Computed values

LAK on r²SCAN geometries predicts that an O atom (bonded to 1 In, 1 Ga and 1 Zn at 1.93 to 2.07 Å) in non-crystalline InGaZnO₄ (quenched sample no. 5, free of defects) (remark: such values missed their lab check; a learned potential made the glass; the sign means little, as η is near 1) has a ¹⁷O quadrupolar coupling constant C_Q of -2.85 MHz.
LAK + Landauer transport gives an interstitial nitrogen impurity at the (131) twin interface in C54 TiSi₂ (1.37 solute atoms nm⁻², cell setting with a shortest and c longest) (remark: the same calculation in r2SCAN missed its lab check on pure metals' clean boundaries; may not be converged) a solute-induced increase in specific grain boundary resistance of -0.090 fΩ m², a resistance-area product of 1.81 fΩ m², a ⟨R⟩, average electron reflection probability of 53.2 % and a G/A (Landauer) of 0.2935 ×10¹⁵ S/m².
r²SCAN predicts that the Al-terminated θ-CuAl2(110) / L12 Al3Sc(111) junction (bottom-up layer order, 4:3 surface-cell ratio, up to 2.1% applied strain, close-packed rows parallel) (remark: this method missed its lab check; an idealized interface) has an Al₃Sc-on-CuAl₂ work of adhesion of 1.95 J/m².
optB88-vdW//rev-vdW-DF2 predicts that the reaction cyclo[CH(O)CH2CHCHCHCH2CH2CH]* → cyclo[CH2CH2CHCHCH2CHCHCH]* + O* on Cu(111) (remark: not checked against measurements) has a reaction energy with each species adsorbed separately of -0.20 eV.
r²SCAN-D4//PBE0-D3(BJ) gives the gas-phase reaction BMe2(OiPr) → BMe2(OH) + propene (remark: not checked against measurements) a 298 K reaction enthalpy of 65.8 kJ mol⁻¹.
LAK with a full core hole on r²SCAN geometries predicts that an O atom (neighbours Ga at 1.83 Å (which has 4 O), In at 2.14 Å (4 O), In at 2.17 Å (6 O); 2.18 Å from the defect) at an O vacancy (charge +2; the missing O was bonded to 1 In and 2 Ga; nearest metals Ga at 2.3 Å, Ga at 2.3 Å, Ga at 2.6 Å, Ga at 2.8 Å and In at 3.1 Å) in amorphous In-Ga mixed oxide with a molar In-to-Ga ratio of 1:1 (remark: such values missed their lab check; a learned potential made the glass) has an O K-edge onset energy relative to that of the same atom in the defect-free cell of -0.24 eV and a shift in the center of gravity of the O K-edge absorption relative to the same atom without the defect of -0.13 eV.
a collision-limit estimate on ωB97M-V//PBE0-D3(BJ) gives the gas-phase reaction HfCp2Cl2 → HfCp2Cl + Cl (remark: not checked against measurements) an upper-limit estimate of log10(k_∞ / s⁻¹) at T = 200 °C of -32.9, an upper-limit estimate of log10(k_∞ / s⁻¹) at T = 300 °C of -24.2 and an upper-limit estimate of log10(k_∞ / s⁻¹) at T = 400 °C of -18.1.
ωB97M-V without VV10//ωB97X-D3(BJ) gives gaseous Hf(OtBu)3 (name: tris(tert-butoxo)hafnium) (remark: not checked against measurements) an orientationally averaged static electronic polarizability of 32.0 Å³.
scalar-relativistic MP2 gives a free pair of neutral copper and barium atoms (most stable electronic state found within the spin-unrestricted approach) (remark: less sure, as one determinant describes the pair poorly; unlike r2SCAN's) an excess of α over β electrons at an interatomic distance of 1.3 Å of 3, an excess of α over β electrons at an interatomic distance of 1.4 Å of 3 and an excess of α over β electrons at an interatomic distance of 1.5 Å of 3.
PBEsol on HSE06 geometries predicts that the Cu–vacancy complex (Cu_Zn–V_Zn) in zinc oxide (ZnO) (charge -2, spin 1/2, about Cs symmetry, nucleus: Zn with 4 O at 1.94 to 1.97 Å, 3.29 Å from the atom with the most spin) has a C_Q(⁶⁷Zn) of -1.56 MHz and an atomic spin population (Voronoi partitioning) of 0.001 electrons.
scalar-relativistic MP2 predicts that an isolated pair of neutral S and Mo atoms (lowest electronic state found, relative to the separate atoms) (remark: not checked against measurements) has an E_int at R = 1.2 Å of 43.22 eV, an E_int at R = 1.3 Å of 26.35 eV, an E_int at R = 1.4 Å of 15.14 eV, an E_int at R = 1.5 Å of 7.557 eV, an E_int at R = 1.6 Å of 2.743 eV and an E_int at R = 2 Å of -3.290 eV.
BEEF-vdW on rescaled rev-vdW-DF2 geometries predicts that near-surface outward diffusion of atomic C in the Si-terminated NiSi₂(111) slab (initial state: most stable subsurface site down to 2.58 Å, final state: most stable surface site, 2.0 C atoms nm⁻²) (remark: not checked against measurements) has an overall activation energy (no ZPE) of 0.34 eV.
DD-r²SCAN gives Be on Si's site in diamond cubic Si [Fd-3m] (in its lowest form at each charge) an Ω_rel for q = -1 with E_F at the valence-band maximum of -6.4 Å³, a relaxation volume for q = -1, E_F at the CBM of -3.7 Å³, a sensitivity of the defect formation energy to biaxial tensile strain in the (001) plane, charge state -1, electron chemical potential at the VBM of 50 meV/%, a minimum ∂E_form/∂ε over orientations, uniaxial tension along [110] with lateral relaxation, charge state -1, Fermi level at E_v of -1 meV/% and a maximum strain derivative of the defect formation energy over orientations, uniaxial tension along [110], charge state -1, Fermi level at the VBM of 48 meV/%.
ωB97M-V//ωB97X-D3(BJ) predicts that gas-phase ligand exchange between AlCl₃ and SiH₂I₂ to form AlCl₂I and SiH₂ClI (remark: not checked against measurements) has an activation enthalpy at 298 K relative to the separated reactants on the singlet surface of 36.0 kJ mol⁻¹.
PBE0-D3(BJ)//ωB97X-D3(BJ) predicts that gaseous GaMe2F (name: fluorodimethylgallium) has a vertical ionisation energy (VIE) of 10.11 eV.
RPBE on r²SCAN+rVV10 geometries gives lone Zn atom on a substrate-free pristine GaSe single layer (remark: the same calculation in r2SCAN+rVV10 missed its lab check) an E_b at the lowest-energy site, relative to the free atom (positive = bound) of -0.11 eV and an E_TS − E_free atom for penetration through the sheet of 2.54 eV.
r²SCAN+rVV10 predicts that the reaction MoCl5 → MoCl4* + Cl* at a full inhibitor layer of C6H6 (bound by C6H6 → C6H5* + ½ H2; 2.6 per nm²), less one molecule per cell, on clean (110) facet of Mo (supercell area of 1.54 nm²) (remark: not checked against measurements) has a ΔE_rxn (separated reactants → adsorbed products) of -6.33 eV.
rev-vdW-DF2//r²SCAN+rVV10 predicts that the etch step (*O)3Si(CH3) + H2O(g) → (*O)2Si(CH3)(OH) + *OH (H2O breaking the Si-O back bond) on α-cristobalite SiO2(101) with 4.9 Si-CH3 per nm² (in-plane cell area of 1.63 nm²) (remark: r2SCAN+rVV10 missed its lab check on barriers; a lower path may exist) has an E_act (adsorbed reactants → TS) of 1.72 eV, a TS energy relative to isolated reactants of 1.39 eV, a reverse barrier of 0.29 eV and an overall forward barrier (maximum energy rise between any two states in reaction order) of 1.72 eV.
transition-state theory on r²SCAN+rVV10 predicts that the reaction [C3H7Cl2Si]* + MoO2Cl2 → Cl* + [C3H7Cl2Si]MoO2Cl* at a full inhibitor layer of trichloro(propyl)silane (bound by Si(nPr)Cl3 → SiC3H7Cl2* + Cl*; 1.7 per nm²) on bare TiN(100) surface (lateral cell area 1.78 nm², under 10 Pa of gas) (remark: not checked against measurements; from a constrained structure, not a true saddle; the top lies beyond the product, and no barrier on the way was located; with estimated vibrations) has a log10 of the attempt frequency for reaction from the adsorbed state in s⁻¹ at 400 °C of 13.2.
r²SCAN+rVV10 predicts that tetrakis(tert-butoxo)hafnium adsorbed on amorphous Ta₂O₅ with 4.7 OH/nm² (supercell area of 1.27 nm²) (remark: not checked against measurements; crowded by its periodic images; one patch of a glass that a learned potential made; the slab has a lower form) has a molecular adsorption energy (negative if bound) of -2.42 eV.
dielectric-dependent range-separated hybrid r²SCAN gives vanadium on W's site in free-standing monolayer WS2 (2H) under 2% biaxial compression a thermodynamically stable charge state with the Fermi level at mid-gap of -1 e, a q_max (stable charge states) of 1 e and a lowest stable charge state of -1 e.
ωB97M-V/C-PCM//B3LYP-D4 predicts that the aqueous cleavage of the Ti-N bond of Ti(OOH)(OH)2-NHTi(OH)3 (a cluster model of titanium nitride in peroxide) by HF with H3O⁺ (microsolvated by 3 additional H2O, c(preassociated etchant) = 1 mol/L, entering ligand first adds to the metal center) (remark: this method missed its lab check; includes the metal's uptake of water; the metal may hold too few waters; forms with a further bridge, which can be much lower, were left out) has a reactant-complex free energy at 25 °C, referenced to the free reactants of -3.6 kJ mol⁻¹, an activation free energy ΔG‡ from the isolated reactants to TS1 at 25 °C (H transfer with formation of the Ti-F bond) of -10.7 kJ mol⁻¹, a relative Gibbs energy ΔG of the intermediate (bond uncleaved, incoming non-water group bound to the metal, 25 °C, separated reactants as zero) of -56.9 kJ mol⁻¹ and a G_rel of the product complex (25 °C, reference: infinitely separated reactants) of -96.0 kJ mol⁻¹.
LDA predicts that parallel-stacked bilayer InSe switched from AbbA BccB to AbbA CaaC by interlayer sliding (under 4 GPa of vertical compressive stress, atomic planes lettered upward, capitals mark anions) (remark: not checked against measurements) has a cell parameter a (kept at the isolated-layer value) of 3.951 angstrom, a change in the electrostatic potential step (top vacuum minus bottom vacuum) of 46.8 mV, a half the magnitude of the change in 2D out-of-plane polarization on switching of 0.207 pC/m, a barrier to relative in-plane translation of the layers of 69.90 meV per unit cell, an energy barrier per unit area for interlayer sliding of 5.170 meV Å⁻² and a maximum interlayer shear stress of 1136 MPa.
PBE0-D3(BJ)//ωB97X-D3(BJ) predicts that the dissociative (e,2e) reaction of gas-phase RhH₂Cl leading to neutral RhH₂ and the Cl⁺ ion (remark: not checked against measurements; a species has a lower, rearranged form) has a thermochemical onset at 0 K of 16.07 eV.